Computed values

Crystal  Space group  Case  Method  Remark  Result
ordered Hf$_{0.5}$Zr$_{0.5}$O$_2$  Pc  substitutional N on the O site (N$_{\mathrm{O}}$), O position, neighbour shell 2 Hf + 2 Zr averaging 2.19 Å, spin moment 0 μB at q = +5, 1 μB at q = +4, metastable at q = +5  r2SCAN  it has rearranged away from the named sites; one charge is never the lowest (negative U); an unsure charge correction; one charge would lose its carrier to a band; a lower structure may be missing  ΔQ (+5/+4) 2.65 amu^½ Å; largest shift in atomic position between the relaxed +5 and +4 charge states 0.16 Å
β-N$_4$Si$_3$  -  O–O complex (O$_{\mathrm{i}}$–O$_{\mathrm{i}}$), total magnetic moment 0 μB for q = 0 and 1 μB for q = -1, metastable configuration at q = 0  HSE06  -  ΔQ (0/-1) 2.06 amu^½ Å; largest shift in atomic position between the relaxed 0 and -1 charge states 0.28 Å
monoclinic O$_2$Zr  -  substitutional N on the O site (N$_{\mathrm{O}}$), 3-fold Zr-coordinated O site, mean distance 2.09 Å, total magnetic moment 1 μB for q = +2 and 0 μB for q = +1, metastable configuration for q = +1  r2SCAN  it has rearranged away from the named sites; one charge is never the lowest (negative U)  ΔQ (+2/+1) 4.12 amu^½ Å; largest shift in atomic position between the relaxed +2 and +1 charge states 0.49 Å
zinc-blende InP  F-43m  Cr on In's site, net spin 2 μB at charge +1 and 3 μB at charge 0  HSE06  may be a broken-symmetry spin state  ΔQ (+1/0) 2.41 amu^½ Å; largest shift in atomic position between the relaxed +1 and 0 charge states 0.15 Å
HfO$_4$Si  I4$_1$/amd  substitutional Cu on the Hf site (Cu$_{\mathrm{Hf}}$), spin state with total moment 1 μB for defect charge -2 and 0 μB for defect charge -3  HISS  -  ΔQ (-2/-3) 2.20 amu^½ Å; largest shift in atomic position between the relaxed -2 and -3 charge states 0.13 Å
rhombohedral LaAlO3  R-3c  vacancy of La, net spin 2 μB at charge -1 and 1 μB at charge -2  DD-r²SCAN  -  ΔQ (-1/-2) 3.78 amu^½ Å; largest shift in atomic position between the relaxed -1 and -2 charge states 0.24 Å
extra O atom at an interstitial site near the amorphous HfO$_2$/amorphous In$_3$GaZn$_2$O$_8$ interface  -  z = 5.1 Å into a-HfO$_2$ (z = 0 at interface 1), bonding neighbors: q = +2, 3 Hf + 1 O, and q = -2, 3 Hf  HSE06  one site in one model; one charge is only metastable; the glass itself may hold the carrier; the defect moves or rebonds away from this site; this method missed its lab check; includes rebonding  ΔQ (+2/0) 10.4 amu^½ Å
AsGa  -  vacancy–C complex (Vac$_{\mathrm{As}}$–C$_{\mathrm{As}}$), total magnetic moment 0 μB for q = 0 and 1 μB for q = -1, metastable configuration at q = 0  HISS  one charge is never the lowest (negative U)  ΔQ (0/-1) 4.90 amu^½ Å; largest shift in atomic position between the relaxed 0 and -1 charge states 0.54 Å
Si  -  O–S complex (O$_{\mathrm{i}}$–S$_{\mathrm{Si}}$), total magnetic moment 1 μB for q = +1 and 0 μB for q = 0, metastable configuration at q = 0  HSE06  -  ΔQ (+1/0) 0.73 amu^½ Å; largest shift in atomic position between the relaxed +1 and 0 charge states 0.07 Å
α-quartz O$_2$Si  -  F–Al complex (F$_{\mathrm{i}}$–Al$_{\mathrm{Si}}$), spin state with total moment 1 μB for defect charge +1 and 0 μB for defect charge 0  r2SCAN  the same atoms are lower as another defect; one charge would lose its carrier to a band; depends on the cell's size  ΔQ (+1/0) 1.08 amu^½ Å; largest shift in atomic position between the relaxed +1 and 0 charge states 0.09 Å
AlN  -  substitutional vanadium on the Al site, spin state with total moment 0 μB for defect charge +2 and 1 μB for defect charge +1  DD-r²SCAN  -  ΔQ (+2/+1) 0.88 amu^½ Å; largest shift in atomic position between the relaxed +2 and +1 charge states 0.08 Å
antiferrodistortive O$_3$SrTi  -  substitutional Hg on the Ti site (Hg$_{\mathrm{Ti}}$), total magnetic moment 1 μB for q = +1 and 0 μB for q = 0, metastable configuration at q = +1  DD-r²SCAN  one charge is never the lowest (negative U); depends on the cell's size; may include a distortion of the host itself  ΔQ (+1/0) 3.69 amu^½ Å; largest shift in atomic position between the relaxed +1 and 0 charge states 0.27 Å
monoclinic HfO2  P21/c  Si on Hf's site next to W on Hf's site, net spin 1 μB at charge -1 and 2 μB at charge -2, in a metastable form at charge -2  HSE06  may be a broken-symmetry spin state  ΔQ (-1/-2) 1.88 amu^½ Å; largest shift in atomic position between the relaxed -1 and -2 charge states 0.13 Å
4H-CSi  -  O–Si complex (O$_{\mathrm{i}}$–Si$_{\mathrm{C}}$), at the h site of C, total magnetic moment 0 μ_B for q = +2 and 1 μ_B for q = +1, metastable configuration for q = +1  r2SCAN  one charge is never the lowest (negative U)  ΔQ (+2/+1) 4.22 amu^½ Å; largest shift in atomic position between the relaxed +2 and +1 charge states 0.56 Å
GaInO$_4$Zn  P2/m  Zn–N complex (Zn$_{\mathrm{Ga}}$–N$_{\mathrm{O}}$), cation-ordered structure, O site coordinated by 2 Ga + 2 Zn, average distance 1.99 Å, total magnetic moment 2 μB for q = +2 and 1 μB for q = +1, metastable configuration for q = +2  HSE06  one charge is never the lowest (negative U)  ΔQ (+2/+1) 4.63 amu^½ Å; largest shift in atomic position between the relaxed +2 and +1 charge states 0.40 Å
As-site O near the Al$_2$O$_3$/In$_{0.5}$Ga$_{0.5}$As(001) interface with arsenic-terminated In$_{0.5}$Ga$_{0.5}$As  -  interface 1, upper (001) surface of In$_{0.5}$Ga$_{0.5}$As, As-terminated, adjoining Al$_2$O$_3$: site 4.4 Å within In$_{0.5}$Ga$_{0.5}$As, bonded to 2 Ga + 2 In  HSE06  one site in one model; includes a wider rearrangement of the stack; this method missed its lab check; includes rebonding  ΔQ (+1/-1) 16.6 amu^½ Å